A complex of substitutional B on the Ga site and substitutional Fe on the Ga site in gallium(III) nitride (charge -1, spin 2, about C1 symmetry, nucleus: Ga with 4 N at 1.91 to 1.97 Å, 3.23 Å from the atom with the most spin, mean of 2 alike) was studied in DD-PBE0 on HSE06 geometries (remark: the isotropic part lacks core polarization), where its isotropic ⁶⁹Ga hyperfine coupling a equals 8.23 MHz and its axial ⁶⁹Ga hyperfine coupling b (A∥ = a + 2b) equals 0.69 MHz.